Calculated properties

According to HSE06-D3(BJ)//r2SCAN+rVV10, the reaction Ru(tmm)(CO)3 → Ru(tmm)(CO)2* + CO (Ru(tmm)(CO)3 = tricarbonyl(trimethylenemethane)ruthenium) on α-cristobalite SiO$_{2}$(101) slab with 4.9 Si-H terminations per nm² of surface (1.63 nm² cell) (remark: not checked against measurements) has an overall reaction energy, separated reactants to separated products of 1.18 eV.